First-principles data

SrMg4S5 (No. 12) / hybrid DFT (HSE06) / calculated smallest valence-to-conduction band gap at the same k-point: 4.124 eV
Ge5Sn3 (No. 160) / hybrid DFT (HSE06) / E_f: 0.06 eV/atom
Cu2Te2Se (No. 166) / PET-MAD-S 1.6 (machine-learned potential) / atomic volume: 22.4 Å^3/atom
As2O3 (No. 159), at 7.5 GPa / HISS / calculated smallest valence-to-conduction band gap at the same k-point: 4.153 eV [experiment: As2O3 (monoclinic, P21/c) at ambient pressure: band gap 4.0 eV]
Pt2AgAu5 (No. 139), -2% uniaxial strain along [110] / DFT (r2SCAN) / lowest optical-branch frequency at the BZ center (negative for an imaginary mode): 52.22 cm⁻¹
Heusler MnPd2In / r2SCAN-L / E_f: -0.45 eV/atom
GdCuMnGe2 (I-4m2), -1.2% biaxial strain in the (100) plane / MVS / D(E) averaged from about 0.2 eV below to about 0.2 eV above EF: 0.386 states/eV per atom / DOS spin polarization near EF: -40.19 % / largest on-site spin moment: 6.838 Bohr magnetons
AlNbO4 (Cmmm) / hybrid DFT (HSE06) / transverse elastic wave velocity in the polycrystal: 5.127 km s⁻¹ / Debye temperature from elastic constants: 781.5 K
Nb6RhAu (Pm-3) / DFT (r2SCAN) / atomic volume: 17.4 Å^3/atom
Pd5InP (No. 123) / DFT (r2SCAN) / intrinsic resistivity at 300 K: 12.7 uOhm cm
TiAuZnGa (No. 47) / PET-OMAD-S (machine-learned potential) (remark: without LO-TO splitting) / highest phonon wavenumber at q = 0 (without LO–TO splitting): 264 cm⁻¹
SnTi2Se6 (No. 148) / r2SCAN+D3(BJ) / lowest optical-branch frequency at the BZ center (negative for an imaginary mode): 48.51 cm⁻¹
Sc2ZrGaC (No. 123) / hybrid DFT (HSE06) / bulk modulus K: 122 GPa
CsSrGaCl6 (No. 149) / r2SCAN+SOC / calculated bandgap: 4.24 eV
CaMg3Ta2N6 (No. 1), on the lattice of CaMg3As2N6 / DFT (PBEsol) / static relative permittivity: 9.5
La2Zn2PSbO2 (No. 99), +1.5% uniaxial strain along [100] / PET-OMAD-S (machine-learned potential) / lowest optical-branch frequency at the BZ center (negative for an imaginary mode): 46.73 cm⁻¹